Compound & Symmetry & Case & Functional & Result \\
\hline
NaBiHf2O6 & Imm2 & -1% uniaxial strain parallel to [001] & DFT-HSE06 & distance from Bi to its farthest first-shell neighbor 2.572 Å; average lateral strain 0.277 % \\
CsBi2F7 & Cmmm & - & DFT-r2SCAN & distance from Bi to its farthest first-shell neighbor 2.347 Å \\